At the r2SCAN level, the Zr-Ru-Pt-In compound ZrRuPtIn (I-4m2) shows a worst-axis resistivity scaling figure of merit ρ_0 × λ of 97.9 ×10⁻¹⁶ Ω m².
At the r2SCAN level, Mn3TiS6 (manganese titanium sulfide) (R3) shows a worst-axis resistivity scaling figure of merit ρ_0 × λ of 108 ×10⁻¹⁶ Ω m² and a spin polarization of the current of 100 %.
According to r2SCAN, Sr2Cu4GeP3 (P-4m2) has a worst-axis resistivity scaling figure of merit ρ_0 × λ of 45.3 ×10⁻¹⁶ Ω m².
At the r2SCAN level, the Y-Ir-Au-Zn compound Y3Ir2AuZn3 (P-62m) shows a worst-axis resistivity scaling figure of merit ρ_0 × λ of 33.9 ×10⁻¹⁶ Ω m².
At the r2SCAN level, Mg8SnBi2 (C2/m) shows a worst-axis resistivity scaling figure of merit ρ_0 × λ of 22.4 ×10⁻¹⁶ Ω m².
According to r2SCAN, AgPdO(AsO4) (C2/c) has a worst-axis resistivity scaling figure of merit ρ_0 × λ of 702 ×10⁻¹⁶ Ω m².
At the r2SCAN level, TiW2AlC2 (P63/mmc) shows a worst-axis resistivity scaling figure of merit ρ_0 × λ of 28.6 ×10⁻¹⁶ Ω m².
According to r2SCAN, the Sc-Rh-Pt compound Sc5Rh4Pt (P4/mmm) has a worst-axis resistivity scaling figure of merit ρ_0 × λ of 19.1 ×10⁻¹⁶ Ω m².
According to r2SCAN, the La-Ru-Pt compound La6RuPt2 (P2_1/c) has a worst-axis resistivity scaling figure of merit ρ_0 × λ of 33.6 ×10⁻¹⁶ Ω m².
At the r2SCAN level, AcInIO6 (P312) shows a worst-axis resistivity scaling figure of merit ρ_0 × λ of 488 ×10⁻¹⁶ Ω m² and a spin polarization of the current of -68 %.
At the r2SCAN level, the Fe-Ru-Al compound FeRu4Al5 (P4/mmm) shows a worst-axis resistivity scaling figure of merit ρ_0 × λ of 23.1 ×10⁻¹⁶ Ω m².
According to r2SCAN, the La-Co-Ni-Ir compound La8CoNiIr2 (Cmmm) has a worst-axis resistivity scaling figure of merit ρ_0 × λ of 34.8 ×10⁻¹⁶ Ω m².
According to r2SCAN, Ca2RhAgC (calcium rhodium silver carbide) (P4/mmm) has a worst-axis resistivity scaling figure of merit ρ_0 × λ of 55.9 ×10⁻¹⁶ Ω m².
At the r2SCAN level, Ni5Cu (P4/mmm) shows a worst-axis resistivity scaling figure of merit ρ_0 × λ of 7.25 ×10⁻¹⁶ Ω m² and a spin polarization of the current of 44 %.
According to r2SCAN, the Ca-Zn-In compound Ca8ZnIn2 (C2/m) has a worst-axis resistivity scaling figure of merit ρ_0 × λ of 82.2 ×10⁻¹⁶ Ω m² and a spin polarization of the current of 71 %.
At the r2SCAN level, MgVB4 (magnesium vanadium boride) (Immm) shows a worst-axis resistivity scaling figure of merit ρ_0 × λ of 47.7 ×10⁻¹⁶ Ω m².